Within r2SCAN meta-GGA, TaO(PO4) in No. 44 is found to have a high-frequency dielectric constant of 3.90, a lowest zone-centre optical mode frequency of 42 cm^-1, a highest phonon frequency at Γ with the non-analytical term correction of 1227 cm^-1 and a mean infrared-active phonon frequency of 233 cm^-1.
LiVIrGa in No. 216 was studied in r2SCAN meta-GGA, where its high-frequency dielectric constant equals 30.73.
CaSO4 in No. 23 was studied in r2SCAN meta-GGA, where its high-frequency dielectric constant equals 2.42, its lowest zone-centre optical mode frequency equals 43 cm^-1 and its highest phonon frequency at Γ with the non-analytical term correction equals 1233 cm^-1. Measurements on CaSO4 (anhydrite, Cmcm) find an electronic permittivity of 2.5 (polycrystal, at optical frequencies).
ThOCl2 in P21/m was studied in r2SCAN meta-GGA, where its high-frequency dielectric constant equals 3.99.
β-As2Te3 in No. 166 was studied in r2SCAN meta-GGA, where its high-frequency dielectric constant equals 49.23.
KNbB2O6 in No. 9 was studied in r2SCAN meta-GGA, where its high-frequency dielectric constant equals 3.24.
Within r2SCAN meta-GGA, KNa2PO4 in No. 2 is found to have a high-frequency dielectric constant of 2.30.
Within r2SCAN meta-GGA, BaZnSiO4 in No. 82 is found to have a high-frequency dielectric constant of 2.97, a lowest zone-centre optical mode frequency of 119 cm^-1, a highest phonon frequency at Γ with the non-analytical term correction of 983 cm^-1 and a mean infrared-active phonon frequency of 172 cm^-1.
CsBrF2 in P4/mmm was studied in HSE06 hybrid DFT, where its high-frequency dielectric constant equals 2.27, its lowest zone-centre optical mode frequency equals 47 cm^-1 and its highest phonon frequency at Γ with the non-analytical term correction equals 511 cm^-1.
Within r2SCAN meta-GGA, Ca8Si19O40F12 in No. 1 is found to have a high-frequency dielectric constant of 2.29, a lowest zone-centre optical mode frequency of 23 cm^-1 and a highest phonon frequency at Γ with the non-analytical term correction of 1236 cm^-1.
Within r2SCAN meta-GGA, CsScO2 in No. 160 is found to have a high-frequency dielectric constant of 4.22, a lowest zone-centre optical mode frequency of 64 cm^-1, a highest phonon frequency at Γ with the non-analytical term correction of 571 cm^-1, a mean infrared-active phonon frequency of 198 cm^-1 and an ionic dielectric constant ε_ion of 19.6.
Within r2SCAN meta-GGA, BaLaAgTe3 in No. 63 is found to have a high-frequency dielectric constant of 7.39, a lowest zone-centre optical mode frequency of 30 cm^-1, a highest phonon frequency at Γ with the non-analytical term correction of 156 cm^-1 and a mean infrared-active phonon frequency of 72 cm^-1.
Within r2SCAN meta-GGA, CuCNO in No. 63 is found to have a high-frequency dielectric constant of 4.86.
Within r2SCAN meta-GGA, Na2PbSCl2 in I4/mmm is found to have a high-frequency dielectric constant of 5.84, a min. optical phonon freq. of 40 cm^-1 and a highest phonon frequency at Γ with the non-analytical term correction of 259 cm^-1.
Within r2SCAN meta-GGA, Li4SrGe2O7 in Cc is found to have a high-frequency dielectric constant of 2.94, a lowest zone-centre optical mode frequency of 73 cm^-1, a highest phonon frequency at Γ with the non-analytical term correction of 834 cm^-1 and a mean infrared-active phonon frequency of 151 cm^-1.
Within r2SCAN meta-GGA, matlockite-type BiOI is found to have a high-frequency dielectric constant of 6.59, a lowest zone-centre optical mode frequency of 38 cm^-1, a highest phonon frequency at Γ with the non-analytical term correction of 492 cm^-1 and a mean infrared-active phonon frequency of 40 cm^-1.
MgBe4S5 in No. 36 was studied in r2SCAN meta-GGA, where its high-frequency dielectric constant equals 4.72, its lowest zone-centre optical mode frequency equals 134 cm^-1, its highest phonon frequency at Γ with the non-analytical term correction equals 642 cm^-1 and its mean infrared-active phonon frequency equals 426 cm^-1.
VFeP in No. 216 was studied in r2SCAN meta-GGA, where its high-frequency dielectric constant equals 23.89, its min. optical phonon freq. equals 306 cm^-1, its highest phonon frequency at Γ with the non-analytical term correction equals 475 cm^-1, its average Born effective charge of Fe equals -7.87 e and its maximum principal refractive index n_max equals 4.89.
Within r2SCAN meta-GGA, LiBiSe2 in No. 156 is found to have a high-frequency dielectric constant of 8.91, a lowest zone-centre optical mode frequency of 62 cm^-1, a highest phonon frequency at Γ with the non-analytical term correction of 378 cm^-1 and a mean infrared-active phonon frequency of 67 cm^-1.
Within r2SCAN meta-GGA, Tl2HgSiTe4 in No. 121 is found to have a high-frequency dielectric constant of 12.12.
Be7Al2S10 in No. 5 was studied in r2SCAN meta-GGA, where its high-frequency dielectric constant equals 4.92, its lowest zone-centre optical mode frequency equals 121 cm^-1, its highest phonon frequency at Γ with the non-analytical term correction equals 658 cm^-1 and its mean infrared-active phonon frequency equals 406 cm^-1.
CsAu3Se2 in No. 164 was studied in r2SCAN meta-GGA, where its high-frequency dielectric constant equals 6.07.
Within r2SCAN meta-GGA, SrGeP2Se6 in P21 is found to have a high-frequency dielectric constant of 6.90.
SnO in No. 31 was studied in r2SCAN meta-GGA, where its high-frequency dielectric constant equals 6.33.